First-principles data

r2SCAN meta-GGA predicts that TaMo₂Te₄ in P1̄ has a density ρ of 7.83 g/cm3, an E_hull (compound itself excluded from the hull) of 35 meV atom⁻¹, a cohesion energy of 4.35 eV atom⁻¹ and a density of states at the Fermi level of 0.31 per eV per atom.

r2SCAN meta-GGA gives Na₃TlLa₃YSe₈ in R3̄m a density ρ of 5.06 g/cm3, an E_hull (compound itself excluded from the hull) of 14 meV atom⁻¹ and a cohesion energy of 4.50 eV atom⁻¹.